Calculated properties

| compound | system | theory | remark | +2/+1 trap level above the valence band edge of 4H-SiC [eV] | 0/-1 trap level above the valence band edge of 4H-SiC [eV] |
|---|---|---|---|---|---|
| B on Si's site with added H near the interface of nitrided SiO2 on 4H-SiC(11-20) | 1.9 Å into the 4H-SiC from interface 1 | HISS | one site in one model; one charge is only metastable; the same calculation in HSE06 missed its lab check | -0.32 | 4.10 |